Simulation summary

r2SCAN, of the electrons alone, at long wavelengths run on BeSiP2 [I-42d] finished: optical anisotropy Δn = 0.018, refractive index (RI) = 2.946